{"compound": "chromium difluoride", "space_group": "P21/c, No. 14", "method": "r2SCAN+U+rVV10", "maximum local magnetic moment [μB]": 3.11, "net magnetization [T]": 1.21, "FM stabilisation energy against the most favourable competing order [meV per magnetic atom]": 2, "experimental value": "ordered moment 3.96 μB (for Cr, 4.2 K)"}
{"compound": "Ca3BN3", "space_group": "P4/mmm", "method": "HSE06 hybrid DFT", "computed minimum direct band gap [eV]": 1.43, "ρ_calc [g/cm3]": 2.80, "energy relative to competing phases [meV/atom]": -41}
{"compound": "Ba2Sr2Fe3O8", "space_group": "I4/mmm", "method": "r2SCAN meta-GGA", "maximum local magnetic moment [μB]": 3.61, "net magnetization [T]": 0.00, "FM stabilisation energy against the most favourable competing order [meV per magnetic atom]": -184}
{"compound": "Ca2RuOs2B5", "space_group": "C2, No. 5", "method": "r2SCAN meta-GGA", "atomic volume [Å³ per atom]": 14.0}
{"compound": "MgV(OH)6", "space_group": "R3, No. 146", "method": "r2SCAN+U+rVV10", "ρ_calc [g/cm3]": 2.79, "energy relative to competing phases [meV/atom]": 38}
{"compound": "RbNa2Au3Sb2", "space_group": "R-3m", "method": "HSE06 hybrid DFT", "computed minimum direct band gap [eV]": 0.70}
{"compound": "CsCd2Te3", "space_group": "P42/mmc, No. 131", "method": "r2SCAN+rVV10", "ρ_calc [g/cm3]": 5.36, "energy relative to competing phases [meV/atom]": 152, "cohesive energy [eV/atom]": 2.41, "D(EF) [per eV per atom]": 0.23}
{"compound": "NFO", "space_group": "R3m, No. 160", "method": "r2SCAN meta-GGA", "maximum local magnetic moment [μB]": 3.84, "net magnetization [T]": 0.80, "FM stabilisation energy against the most favourable competing order [meV per magnetic atom]": -196, "experimental value": "NiFe2O4 (inverse spinel, Fd-3m): ordered moment 4.86 μB (for Fe, tetrahedral A site, neutron diffraction); NiFe2O4 (spinel, Fd-3m): saturation magnetisation 0.34 T (293 K)"}